First-principles data

Calculations on hexagonal Lu₃In (#194) with r2SCAN yield an energy of formation of -0.30 eV per atom.
With r2SCAN, we obtain for Fe2CrAl (Fm-3m) an energy of formation of 0.01 eV per atom.
Calculations on monoclinic cesium pentatitanate (Cs₂Ti₅O₁₁) (#12) with r2SCAN+U yield an energy of formation of -3.11 eV per atom.
With r2SCAN+rVV10, we obtain for FeB-type HfB (Pnma) an energy of formation of -0.81 eV per atom. In experiments on HfB (phase not stated), the formation enthalpy is -47 kcal/mol, or -1.02 eV/atom (298 K).
With r2SCAN+rVV10, we obtain for tetragonal bismuth titanate (Bi₄Ti₃O₁₂) (#139) an energy of formation of -2.31 eV per atom.
Calculations on rhombohedral lead metagermanate (PbGeO₃) (#148) with r2SCAN yield an energy of formation of -1.65 eV per atom.
Calculations on tetragonal SrNb₄O₆ (#123) with PBEsol yield an energy of formation of -2.50 eV per atom.
With r2SCAN+rVV10, we obtain for hexagonal Zr₅CuSn₃ (#193) an energy of formation of -0.63 eV per atom.
Calculations on Zr3Ga (Pm-3m) with PBEsol yield an energy of formation of -0.38 eV per atom.
With r2SCAN, we obtain for tetragonal Sc₄Bi₂O (#139) an energy of formation of -1.36 eV per atom.
With HSE06, we obtain for orthorhombic CsYCdSe₃ (#63) an energy of formation of -1.55 eV per atom.
Calculations on monoclinic BaNi₃As₂ (#12) with r2SCAN yield an energy of formation of -0.59 eV per atom.